First-principles data

* monoclinic HfO₂, Zr–Y defect pair (Zr_Hf–Y_Hf), charge +1, spin 1, about C1 symmetry, nucleus: Hf with 7 O at 2.08 to 2.15 Å, 2.15 Å from the atom with the most spin: HSE06 (remark: the isotropic part lacks core polarization) smallest-magnitude principal value of the ¹⁷⁷Hf hyperfine tensor -20.6 MHz, ¹⁷⁷Hf A-tensor eigenvalue of intermediate magnitude -20.9 MHz, hafnium-177 hyperfine interaction tensor eigenvalue farthest from zero -21.3 MHz